DFT results

formula, system, functional, lattice constant a [Å], lattice constant b [Å], lattice constant c [Å], mean distance from the doped site to its 4 nearest neighbours [Å], change in volume per atom [%]
β-OsP4, "silicon replacing phosphorus (site 4 of 6), 1 in 36", r2SCAN, 4.726, 7.196, 7.572, 2.298, 0.196